{"compound": "Ca₂LaCuSe₄", "space_group": "Cmmm, orthorhombic", "method": "HSE06", "volume per atom [A^3/atom]": 26}
{"compound": "Ti₆ZnGa", "space_group": "Pm3̄, cubic", "system": "+3% (001) biaxial strain", "method": "PBEsol", "electronic density of states near the Fermi level (within about 0.2 eV) [states/eV per atom]": 0.938, "strain energy [meV per atom]": 19.95, "mean biaxial stress (tension positive) [GPa]": 7.274}